Calculated properties

| crystal | space group | measured | theory | result |
|---|---|---|---|---|
| SrTeO3 | P2_1/c, monoclinic | SrTeO3 (phase not stated): density = 4.82 g/cm³ | r2SCAN | shear modulus 28.2 GPa; Young's modulus 70.7 GPa; Poisson ratio 0.25; density 5.09 g/cm³; hydrostatic bulk modulus 46.4 GPa; universal anisotropy index 1.2 |
| CrZrF6 | I4/mmm, tetragonal | - | r2SCAN+U | gap slope with pressure -65.8 meV/GPa; calculated gap slope with log volume 4.34 eV; calculated least direct gap slope with log volume 3.97 eV; log moment slope with log volume 0.06; hydrostatic bulk modulus 65.9 GPa |
| Ca4Au | Pm-3m, cubic | - | r2SCAN | colour CIELAB (L*) 87; colour CIELAB (a*) -5; colour CIELAB (b*) 11; colour CIELAB (C*) 12 |
| Ba2HfSe3S | Immm, orthorhombic | - | HSE06 | calculated band gap 1.33 eV |
| Y2CoNiC | P4/mmm, tetragonal | - | r2SCAN | electrons per atom (filled shells, Y 4d) 2.1; band centre from the Fermi level (filled shells, Y 4d) -2.22 eV; electrons per atom (filled shells, Co 3d) 7.7; band centre from the Fermi level (filled shells, Co 3d) -2.29 eV; electrons per atom (filled shells, Ni 3d) 8.9; band centre from the Fermi level (filled shells, Ni 3d) -1.33 eV |
| Sc2Pd2GaAl3 | Cm | - | r2SCAN | unscreened plasma energy of free electrons 3.93 eV; least unscreened plasma energy over polarisations 3.12 eV; lowest plasmon 15.30 eV; plasmonic quality −ε1/ε2 at 633 nm 0.15; sunlight absorbed by an opaque piece 43 %; daylight through a 10 nm film 27 % |
| Sc2CoPdC | P4/mmm, tetragonal | - | r2SCAN | electrons per atom (filled shells, Sc 3d) 1.8; band centre from the Fermi level (filled shells, Sc 3d) -2.44 eV; electrons per atom (filled shells, Co 3d) 7.7; band centre from the Fermi level (filled shells, Co 3d) -2.44 eV; electrons per atom (filled shells, Pd 4d) 9.3; band centre from the Fermi level (filled shells, Pd 4d) -3.17 eV |
| CuGaCr4S8 | F-43m, cubic | - | r2SCAN | mean Bader charge (Cu) 0.59 e; mean Bader charge (Ga) 1.34 e; mean Bader charge (Cr) 1.41 e; mean Bader charge (S) -0.95 e |